Calculations on PdAg2I6 (P-31m) with GGA-PBEsol yield a ΔE_f of -0.32 eV atom⁻¹.